First-principles data

Zn5S3SeTe (C2221) | vdW-DF-cx | hole effective mass (harmonic mean over directions) 0.397 m0 | energy relative to the Imm2 ordering -1.920 meV atom⁻¹
HfZr3O8 (P-4m2) | revPBE (remark: doubtful) | hole effective mass (harmonic mean over directions) 1.594 m0
monoclinic Cd₃Zn₂Mg₃Te₈ (Pm) | r2SCAN | hole effective mass (harmonic mean over directions) 0.350 m0
zircon-type ScPO₄ (I4₁/amd), (001) in-plane biaxial strain of +1% | rSCAN | hole effective mass (harmonic mean over directions) 2.436 m0
monoclinic AlGa₇P₃As₅ (Pm) | PBE | hole effective mass (harmonic mean over directions) 0.147 m0
BaSrTi2O6 (I4mm), -1% uniaxial strain along [100] | PBE (remark: doubtful) | hole effective mass (harmonic mean over directions) 1.155 m0
orthorhombic Ta₂LiCsO₆ (Pmm2) | PBE | hole effective mass (harmonic mean over directions) 1.458 m0
chalcopyrite-type ZnGeP₂ | revPBE+D3(BJ) | hole effective mass (harmonic mean over directions) 0.200 m0 | Hill-averaged shear modulus G_H 52.98 GPa | E_VRH 132.2 GPa | elastic stiffness constant C11 136.9 GPa | elastic stiffness constant C12 61.91 GPa; vs expt.: hole mass = 0.5 m_e (chalcopyrite)
monoclinic Zn₅MgO₆ (Cm), -3% axial strain in the [100] direction | PBEsol | hole effective mass (harmonic mean over directions) 0.568 m0 | energy difference ΔE with respect to the unstrained lattice 3.927 meV atom⁻¹ | stress along the uniaxial loading direction (positive for tension) -3.347 GPa
orthorhombic AgNaH₂S₂ (Pccm) | PBE (remark: doubtful) | hole effective mass (harmonic mean over directions) 1.405 m0
KNaH4N2 (Pm), at 1.5 GPa | mBJ (remark: doubtful) | hole effective mass (harmonic mean over directions) 2.268 m0
monoclinic WK₂O₄ (C2/m) | PBEsol | hole effective mass (harmonic mean over directions) 3.044 m0
monoclinic GaIn₃Cu₄O₈ (P2/m), at 12 GPa | r2SCAN+D3(BJ) (remark: doubtful) | hole effective mass (harmonic mean over directions) 2.796 m0
monoclinic BiAu₂S₃ (P2₁/c) | PBEsol | hole effective mass (harmonic mean over directions) 0.753 m0
anatase-type SnO2 (I41/amd), -4.5% biaxial strain in the (100) plane, other dimensions held | PBE (remark: doubtful) | hole effective mass (harmonic mean over directions) 2.461 m0
trigonal K₃Sb₂Cl₉ (P321), (0001) in-plane biaxial strain of -1.5% | PBEsol | hole effective mass (harmonic mean over directions) 0.819 m0 | energy difference ΔE with respect to the unstrained lattice 0.756 meV atom⁻¹ | average in-plane normal stress (+ tensile, − compressive) -0.185 GPa
tetragonal Hf₃PbBa₂O₉ (P4/mmm), at 5 GPa | BLYP (remark: doubtful) | hole effective mass (harmonic mean over directions) 1.633 m0
NaLiAl2O4 (Pc), -2% biaxial strain in the (100) plane | WC | hole effective mass (harmonic mean over directions) 3.008 m0
monoclinic SnCO₄ (C2/m) | PBEsol (remark: doubtful) | hole effective mass (harmonic mean over directions) 2.257 m0
trigonal Hf₂S₃Se (P3m1) | PBE+D3(BJ) | hole effective mass (harmonic mean over directions) 0.308 m0
cubic Na₃SbO₄ (P-43n), (111)-plane biaxial strain: +2%, cell clamped out of plane | PW91 | hole effective mass (harmonic mean over directions) 3.379 m0 | energy difference ΔE with respect to the unstrained lattice 3.397 meV atom⁻¹ | average in-plane normal stress (+ tensile, − compressive) 1.604 GPa
GeSi2 (P3m1) | PBEsol | hole effective mass (harmonic mean over directions) 0.171 m0
Cs2CaH2Cl2 (P4/mmm), on the lattice of Rb2CaH2Cl2 | r2SCAN+D3(BJ) | hole effective mass (harmonic mean over directions) 2.691 m0
monoclinic YLa₃O₆ (Pm), (001) in-plane biaxial strain of -0.5% | r2SCAN (remark: doubtful) | hole effective mass (harmonic mean over directions) 1.745 m0
monoclinic AlGa₂BAs₄ (Pm) | revPBE+D3(BJ) | hole effective mass (harmonic mean over directions) 0.122 m0
orthorhombic ReW₂NbTe₈ (Pmm2) | rev-vdW-DF2 (remark: doubtful) | hole effective mass (harmonic mean over directions) 1.763 m0
trigonal PbSnCaCl₆ (P312), (0001) in-plane biaxial strain of -2.4% | PBE | hole effective mass (harmonic mean over directions) 0.918 m0
tetragonal GaLiO₂ (P4/mmm), uniaxially strained by +1.6% along [001], zero transverse strain | LDA | hole effective mass (harmonic mean over directions) 1.134 m0 | energy difference ΔE with respect to the unstrained lattice 3.445 meV atom⁻¹ | stress along the uniaxial loading direction (positive for tension) 8.789 GPa
YGaO3 (R32) | AM05 (remark: doubtful) | hole effective mass (harmonic mean over directions) 1.998 m0
H2CdTiO4 (Pm) | PBEsol | hole effective mass (harmonic mean over directions) 1.054 m0
AgLaNCl (R3m) | LDA (VWN) | hole effective mass (harmonic mean over directions) 1.138 m0
rhombohedral Ga₃Al₄P₅As₂ (R3m) | PW91 | hole effective mass (harmonic mean over directions) 0.228 m0